At the HSE06 + spin-orbit coupling level, electrons in BaZrGe2O7 (C2) shows a maximum PF/τ at 300 K of 2.8 ×10¹⁰ W/(m K² s), a maximum PF/τ at 600 K of 7.6 ×10¹⁰ W/(m K² s) and a maximum PF/τ at 900 K of 13 ×10¹⁰ W/(m K² s).